When n-type carriers in CsCu$_{2}$Sc$_{3}$Te$_{6}$ (space group C2/m) is calculated with HSE06 + spin-orbit coupling, the thermoelectric power (TEP) at 900 K with doping of 1e+18 per cubic centimetre is 24 uV/K, the thermoelectric power (TEP) at 900 K with doping of 1e+19 per cubic centimetre is -285 uV/K, the thermoelectric power (TEP) at 900 K with doping of 1e+20 per cubic centimetre is -284 uV/K and the thermoelectric power (TEP) at 900 K with doping of 1e+21 per cubic centimetre is -110 uV/K. When Ba$_{2}$LaCu$_{5}$S$_{6}$ (space group C2/m) (at T = 300 K) is calculated with DFT (r2SCAN), the frequency ω at which the normalized cumulative κ$_{L}$ of 100 nm grains reaches 50% is 39 cm-1 and the frequency ω at which the normalized cumulative κ$_{L}$ of 100 nm grains reaches 90% is 108 cm-1. When Y$_{3}$Si$_{5}$ON$_{9}$ (space group Pbcm) is calculated with DFT (r2SCAN), the frequency ω of the strongest infrared-active mode is 843 cm-1, the IR intensity of the most intense mode is 1716 km/mol, the IR intensity summed over all modes is 23012 km/mol and the maximum polar-mode LO frequency ω$_{LO}$ is 1198 cm-1. We ran r2SCAN + spin-orbit coupling on n-type carriers in Ba$_{4}$Bi$_{2}$O (space group P2$_{1}$/m) (remark: The undoped crystal's own electrons and holes change the coefficient by 10 μV/K or more up to 10¹⁹ per cm³ at 900 K, and the second set's often at heavier doping and lower temperature too. Those values hang on the gap, and on giving electrons and holes the same relaxation time. r2SCAN usually makes a gap too narrow. HSE06 gives these bands a gap of 0.61 eV) and found that its thermoelectric power (TEP) at 600 K with doping of 1e+18 per cubic centimetre is -506 uV/K, its thermoelectric power (TEP) at 600 K with doping of 1e+19 per cubic centimetre is -322 uV/K, its thermoelectric power (TEP) at 600 K with doping of 1e+20 per cubic centimetre is -162 uV/K and its thermoelectric power (TEP) at 600 K with doping of 1e+21 per cubic centimetre is -41 uV/K.